First-principles data

[PBE] trigonal InGaSb2(11-20) (P3m1, trigonal), slab thickness = 6.8 Å: E_vac − E_CBM = 4.33 eV
[PBE0@PBE] Li2HfN2 (P-3m1), (10-11) surface, 5.0 Å film: calculated band gap = 2.89 eV